Calculated properties

r2SCAN+rVV10 gives rhombohedral InZn2CsCl8 in R-3, No. 148 a hole effective mass in the ab plane of 4.8 m_0.

r2SCAN gives m-Ni4B3 a CIELAB lightness L* of 78, an a* of 0.00, a CIE b* of 4 and a C*ab of 4.

r2SCAN+rVV10 gives monoclinic C6H5FN2O4 in Pc, No. 7 (remark: elastically unstable) a ρ of 1.62 g/cm^3.

r2SCAN predicts that trigonal Ir2SrP2 in P3_221, No. 154 has a number of 5d electrons per iridium atom in filled states of 8.1, an Ir 5d-band center vs. VBM (occupied states) of -3.59 eV, a number of 3p electrons per phosphorus atom in filled states of 3.7 and a P 3p-band center vs. VBM (occupied states) of -4.85 eV.